First-principles data

| crystal | space group | case | theory | remark | result |
|---|---|---|---|---|---|
| gas-phase reaction SH2 → S + H2 | - | - | ωB97M-V//PBE0-D3(BJ) | not checked against measurements | reaction enthalpy at 298 K 308.5 kJ/mol; Gibbs energy of reaction at 298 K and 1 bar 281 kJ/mol; Gibbs energy of reaction at 500 K and 1 bar 261 kJ/mol; Gibbs energy of reaction at 700 K and 1 bar 241 kJ/mol |
| clean Pt(111) surface | - | reaction MoCl5 → MoCl4* + Cl* at a full inhibitor layer of ethanol (bound by EtOH → C2H5O* + ½ H2; 4.2 per nm²), 1.67 nm² slab cell, gas phase at 10 Pa | transition-state theory on r²SCAN+rVV10 | not checked against measurements; from a constrained structure, not a true saddle; the reference layer relaxed to a lower form; with estimated vibrations | log10 of the prefactor of the reaction from the adsorbed state in s⁻¹ (400 °C) 13.2; log10 of the rate constant of the reaction from the adsorbed state in s⁻¹ (400 °C) 9.4 |
| InGaZnO4 in a low-density amorphous state at 4.75 g/cm³ | - | H atom (neighbours Ga at 1.65 Å (which has 3 O), In at 1.96 Å (3 O); nearest O at 2.78 and 2.80 Å) at an O vacancy holding one H (charge -1; as H on metal; the missing O was bonded to 2 In and 1 Ga; nearest metals Ga at 1.9 Å, In at 2.0 Å, In at 3.1 Å, Zn at 3.1 Å and In at 3.8 Å) | r2SCAN | such values missed their lab check, which had only other elements; a learned potential made the glass; it may ionize in a larger cell; metals trap two of the electrons, and in HSE06 such forms are almost never as stable as charge +1 | quadrupole coupling C_Q of ²H 0.056 MHz; field-gradient asymmetry η 0.56 |
| w-Al0.83Sc0.17N:Ga with Ga at 8.33% of cation sites | - | zero stress, one Al36Sc8Ga4N48 special quasirandom structure (SQS) | PBEsol | - | lattice constant a 3.191 Å; lattice constant c 5.024 Å |
| aqueous cleavage of the Si-O bond of Si(OH)3-OB(OH)3⁻ (a cluster model of borosilicate glass) by F⁻ | - | 3 additional explicit water molecules, 1 M etchant, associative mechanism | r²SCAN-D4/SMD//B3LYP-D4 | this method missed its lab check; in ωB97M-V/SMD it lies below a neighboring minimum, so is no barrier from that side; continuum solvation is poor at so high a charge | Gibbs energy of the second transition state relative to the separated reactants (H transfer, 25 °C) 57.2 kJ/mol |
| amorphous HfO2 with 6.7 OH/nm² | - | reaction O-H* + HfCl4 → O-HfCl3* + HCl at a full inhibitor layer of iodoethane (bound by EtI → C2H5* + I*; 1.7 per nm²), less one molecule per cell,, 1.19 nm² slab cell, gas phase at 10 Pa | transition-state theory on ωB97M-V//r²SCAN+rVV10 | not checked against measurements; one patch of a glass that a learned potential made; with estimated vibrations | Arrhenius activation energy of the reaction from the adsorbed state (250 °C) 1.66 eV; log10 of the rate constant of the reaction from the adsorbed state in s⁻¹ (250 °C) -2.9; log10 of the reverse rate constant in s⁻¹ (250 °C) 4.5; Arrhenius activation energy of desorption of the gaseous product (250 °C) 0.45 eV; log10 of the rate constant of desorption of the gaseous product in s⁻¹ (250 °C) 9.9; log10 of the reaction probability per collision (250 °C) 0.0 |
| otherwise H-covered Si(110) | - | reaction Si3H8(g) → Si2H5* + SiH3* (dissociative adsorption) at two top atoms that surface each other across a trough (bare Si and bare Si), 1.25 nm² cell | rev-vdW-DF2//r²SCAN+rVV10 | not checked against measurements | adsorption energy before reaction (negative if bound) -0.55 eV; reaction energy (from the separated reactants to the product) -2.51 eV |
| CH2CH2I(a) → CH2CHI(a) + H(a) on the Rh(111) facet | - | - | harmonic transition-state theory on rev-vdW-DF2 | this method missed its lab check on barriers; only an estimate, as no saddle converged; a reactant or product has no intact minimum | log10 of the backward rate constant in s⁻¹ (300 °C, per site at unit coverages) 8.4 |
| the reaction Ir(CH3C(CH2)CH3)(CO)3* → Ir(CO)3* + CH3C(CH2)CH3* on Al/Ir-terminated IrAl(110) | - | - | harmonic transition-state theory on RPBE//rev-vdW-DF2 | no saddle, and the path may rise further | log10 of the forward rate constant in s⁻¹ (200 °C) 13.0; log10 of the forward rate constant in s⁻¹ (300 °C) 13.1; log10 of the forward rate constant in s⁻¹ (400 °C) 13.1; log10 of the backward rate constant in s⁻¹ (300 °C, per site at unit coverages) 7.4 |
| orthorhombic Ge2NiSr | Cmcm | r2SCAN-optimized geometry with lattice parameters c < a < b | HSE06 | - | product ρλ of resistivity and mean free path (constant mean free path, along a) 14.8 ×10⁻¹⁶ Ω m²; product ρλ of resistivity and mean free path (constant mean free path, along b) 21.2 ×10⁻¹⁶ Ω m²; product ρλ of resistivity and mean free path (constant mean free path, along c) 10.6 ×10⁻¹⁶ Ω m²; product ρλ of resistivity and mean free path (constant mean free path, from the conductivity's mean over directions) 14.3 ×10⁻¹⁶ Ω m² |
| TiF4 on the Si-terminated (021) facet of TiSi2 in the C49 structure (axis convention a < c < b) | - | - | RPBE//rev-vdW-DF2 | the same calculation in rev-vdW-DF2 missed its lab check | adsorption energy (negative if bound) 0.17 eV; formation energy (against Ti(s), HF(g) and H2(g)) -5.52 eV |
| aqueous-phase [VO(NH3)(H2O)4]2+ | - | six-coordinate octahedral, total spin 1/2 | B3LYP-D4/C-PCM with 12 explicit outer waters | - | mean bond length from V to ammonia 2.121 Å; mean bond length from V to oxo 1.587 Å; mean bond length from V to water 2.097 Å; number of hydrogen bonds donated to the outer waters 9; number of hydrogen bonds accepted from the outer waters 2 |
| atomic O adsorbed on amorphous SiO2 with 4.1 F per nm² | - | coverage 0.69 per nm² | ωB97M-V//r²SCAN+rVV10 | not checked against measurements; distant slab atoms move, so it may depend on the cell's size; one small patch, and a learned potential made the glass; the surface is metastable, as it has a lower form; a bond of the surface opens | adsorption energy (negative if bound) -1.49 eV; adsorption energy (against half a free O2 molecule) 1.18 eV |
| gas-phase abstraction Ir(EtCp)(cod) + H → Ir(cyclo[C(CHCH3)CHCHCHCH])(cod) + H2 | - | cod: 1,5-cyclooctadiene | ωB97M-V//ωB97X-D3(BJ) | this method missed its lab check on transition metals' reaction enthalpies | reaction enthalpy at 298 K -54.5 kJ/mol; Gibbs energy of reaction at 100 °C and 1 bar -64.9 kJ/mol; Gibbs energy of reaction at 200 °C and 1 bar -67.8 kJ/mol; Gibbs energy of reaction at 300 °C and 1 bar -70.8 kJ/mol; Gibbs energy of reaction at 400 °C and 1 bar -73.8 kJ/mol |
| amorphous Si3N4 with 4.3 NH2 and 4.3 NH per nm² | - | etch step (*N)2Si(OH)2 + H2O(g) → (*N)Si(OH)3 + *NH (H2O breaking the Si-N back bond; once the site has reacted with 1 H2O), at the Si that starts bonded to O at 1.63, O at 1.66, N at 1.75 and N at 1.79 Å, whose 1.75 Å bond breaks, 1.16 nm² cell | HSE06-D3(BJ)//r²SCAN+rVV10 | not checked against measurements; one patch of a glass that a learned potential made; one site of one small amorphous model; the surface is metastable, as it has a lower form | adsorption energy before reaction (negative if bound) -0.57 eV; reaction energy (from the separated reactants to the product, at the best site found) -1.15 eV |
| tetragonal polymorph of HfO2 (P42/nmc) with titanium replacing 12.5% of the host cations | - | epitaxially strained to the (111) plane of the polar phase at -2% biaxial strain, in its own lowest-energy orientation, single Hf28Ti4O64 SQS | LDA | not checked against measurements; the tetragonal cell is distorted, and is tetragonal only on average | shortest edge of the pseudocubic cell 4.984 Å; middle edge of the pseudocubic cell 4.995 Å; longest edge of the pseudocubic cell 5.117 Å |